Q: What does r2SCAN+rVV10 give for a loss peak (mostly the antisymmetric Si-O stretch of O bonded to two Si) in the infrared difference spectrum (after less before, reacting groups only, field normal to the surface, 20 cm-1 line width) of the step O-SiMe3* + SiH2(NEt2)2 → O-SiH2(NEt2)* + SiMe3(NEt2) (earlier: SiMe3(NMe2) binds at O-H and loses NMe2 as HNMe2) on SiO2(101) (α-cristobalite, 4.9 single silanols/nm²) (1.6 nm² cell) (remark: not checked against measurements; the product may have lower forms)?
A: The IR intensity loss per cell (equivalent single line of the same peak height) is 310 km/mol.